Simulation summary

Sn5Cd3O8 (tin cadmium oxide) in Cm; rVV10; avg. NN distance at the Cd site (2 neighbors) 2.352 angstrom
SnCdO2 in Cm; rVV10; avg. NN distance at the Cd site (2 neighbors) 2.252 angstrom